{"compound": "wurtzite Al0.67Sc0.33N with compensating vacancies on 2.08% of the cation sites and compensating vacancies on 2.08% of the N sites", "system": "stress-free, one quasi-random Al31Sc16N47 cell, lowest unconstrained path found for polarization reversal in 48 formula units", "method": "HSE06 on r2SCAN+rVV10 geometries", "remark": "not checked against measurements", "switching barrier [meV per formula unit]": 42.1}
{"compound": "amorphous gallium-zinc oxide (1:5 Ga:Zn)", "system": "O atom (bonded to 2 Ga and 1 Zn; 2.90 Å from the defect) at an O vacancy holding one H (charge +1; as H on metal; the missing O was bonded to 2 Ga and 1 Zn; nearest metals Ga at 1.7 Å, Zn at 1.8 Å, Ga at 3.0 Å, Zn at 3.5 Å and Zn at 3.5 Å)", "method": "LAK on r2SCAN geometries", "remark": "such values missed their lab check; a learned potential made the glass; includes a lasting rearrangement of the glass", "quadrupole coupling C_Q of ¹⁷O [MHz]": 4.58}
{"compound": "hydroxylated monoclinic HfO2(001) with 7.6×10¹⁴ cm⁻² bridging OH groups", "system": "reaction O-H* + Hf(NEtMe)4 → O-Hf(NEtMe)3* + HNEtMe (first ligand exchange), 1.06 nm² cell", "method": "r2SCAN+rVV10", "remark": "not checked against measurements", "reaction energy (from the separated reactants to the separated products) [eV]": -2.00, "reaction energy (from the separated reactants to the separated products, at the best site found) [eV]": -2.85, "reaction energy (from the separated reactants to the adsorbed products, before desorption) [eV]": -2.76, "desorption energy of the gaseous product [eV]": 0.76}
{"compound": "wurtzite GaN", "space_group": "P63mc", "system": "As on N's site next to interstitial Ga, charge +3, atom: Ga with 3 N at 1.96 to 1.98 Å, 6 Ga at 2.45 to 2.62 Å and 1 As at 2.46 Å, part of the defect", "method": "PBEsol ΔSCF on r2SCAN geometries", "remark": "such values missed their lab check, which had only other elements", "core-level Ga 2p binding-energy shift (relative to the perfect crystal) [eV]": 2.44}
{"compound": "aqueous-phase scission of the indium–nitrogen bond in In(OH)F(H2O)-NHIn(OH)2(H2O) (a molecular model for InN) by the HF2⁻ ion", "system": "3 further explicit waters, etchant at 1 mol/L, a path on which the metal first binds the new group", "method": "LC-ωPBE-D3(BJ)/SMD//B3LYP-D4", "remark": "this method missed its lab check; includes the metal's uptake of water; the metal may hold too few waters; forms with a further bridge, which can be much lower, were left out", "Gibbs energy of the product complex relative to the separated reactants (25 °C) [kJ/mol]": -40.1}
{"compound": "amorphous indium-zinc oxide (1:1 In:Zn)", "system": "Zn atom (neighbours O at 1.93, 1.97 and 2.20 Å; H at 1.59 Å; nearest metal Zn at 2.78 Å; 1.59 Å from the defect) at an O vacancy holding one H (charge -1; as H on metal; the missing O was bonded to 2 In and 1 Zn; nearest metals In at 1.6 Å, In at 1.8 Å, Zn at 2.3 Å, In at 3.2 Å and In at 3.3 Å)", "method": "HSE06 ΔSCF on r2SCAN geometries", "remark": "not checked against measurements; a learned potential made the glass; the structure isn't a minimum in HSE06; it may ionize in a larger cell; metals trap two of the electrons, and in HSE06 such forms are almost never as stable as charge +1; without the cell's charged background, about 0.2 eV higher per unit of positive charge", "core-level Zn 2p binding-energy shift (relative to its element's mean in the defect-free film) [eV]": 0.30}
{"compound": "gaseous InEt", "system": "name: ethylindium", "method": "ωB97M-V without VV10//ωB97X-D3(BJ)", "dipole moment [D]": 0.26}
{"compound": "gaseous VH4⁻", "system": "triplet, anion of: vanadium tetrahydride", "method": "ωB97X-D3(BJ)", "zero-point energy [eV]": 0.554, "lowest harmonic wavenumber [cm-1]": 559, "highest harmonic wavenumber [cm-1]": 1626}